crystal, symmetry, system, theory, remark, max. displacement of host atoms [Å]
Zn2Si3O8, C2/m, "neutral Si interstitial, 26-atom cell", DFT (PBEsol), -, 1.866
gillardite (H₆Cu₃NiO₆Cl₂), -, "neutral oxygen self-interstitial, supercell of 36 atoms", DFT (r2SCAN), -, 0.288
CdZn₅S₅Se, R3, "neutral interstitial copper, supercell of 24 atoms", DFT (r2SCAN), -, 0.158
CaPd₂In₇, I4/mmm, "neutral indium vacancy (5-fold site), supercell of 30 atoms", DFT (r2SCAN), -, 0.198
Hf3Ta2NbC6, P-1, "neutral C interstitial, 24-atom cell", DFT (r2SCAN), -, 0.225
Y₂CS, R3̄m, "neutral interstitial copper, supercell of 28 atoms", DFT (r2SCAN), -, 0.227
GeSi₇, R3m, "neutral silicon vacancy (site 7 of 14), supercell of 48 atoms", DFT (r2SCAN), -, 2.058
K2NaInAs2, C2/c, "neutral Na interstitial, 24-atom cell", DFT (r2SCAN), -, 0.401
SrCa₂Au, P4mm, "neutral antisite gold on the calcium sublattice (next to 4 Au, 8 Ca and 1 Sr), supercell of 32 atoms", DFT (PBEsol), doubtful: a reported test of magnetic order or of stability may not show what is said of it, 1.679
Ca₅P₃H, P6₃/mcm, "neutral calcium self-interstitial, supercell of 36 atoms", DFT (r2SCAN), doubtful: the result may have an error that comes from the set-up or the analysis, 3.182
Sr₃GeO, Imma, "neutral germanium self-interstitial, supercell of 30 atoms", DFT (r2SCAN), -, 1.194
IrMnO4, I41md, "neutral O interstitial, 24-atom cell", DFT (r2SCAN), -, 0.520
Sn₂Si₃, Cm, "neutral tin vacancy (site 1 of 4), supercell of 30 atoms", DFT (r2SCAN), -, 2.503
K₂SrCd₂O₄, C2/m, "neutral oxygen self-interstitial, supercell of 27 atoms", hybrid DFT (HSE06), -, 0.491
Pd7Cu3, C2/m, "neutral H interstitial, 30-atom cell", DFT (r2SCAN), -, 0.030
Mg₃Rh₃In, R3̄m, "neutral indium self-interstitial, supercell of 28 atoms", DFT (r2SCAN), -, 2.651
TiPtCuAl, F4̄3m, "neutral interstitial hydrogen, supercell of 32 atoms", DFT (r2SCAN), -, 0.252
RbCrO₃Cl, P2₁/c, "neutral oxygen self-interstitial, supercell of 24 atoms", DFT (r2SCAN), -, 0.964
Hf3Pd4Ge2Si2, C2/m, "neutral O interstitial, 33-atom cell", DFT (r2SCAN), -, 0.378
Pt5S4Se3Te3, P3m1, "neutral Te interstitial, 45-atom cell", r2SCAN+D3(BJ), "doubtful: the cell, or its vacuum, may be too small for this result", 0.959
TaNb₂SiC₄, P3m1, "neutral carbon self-interstitial, supercell of 32 atoms", DFT (r2SCAN), doubtful: the result may have an error that comes from the set-up or the analysis, 1.588
CaCoS2O8, C2/m, "neutral Cu interstitial, 36-atom cell", DFT (r2SCAN), -, 0.361
CoAl₂, P4/mmm, "neutral aluminum self-interstitial, supercell of 24 atoms", DFT (r2SCAN), -, 0.413
RbKPb₂I₆, R3, "neutral interstitial hydrogen, supercell of 30 atoms", DFT (r2SCAN), -, 1.556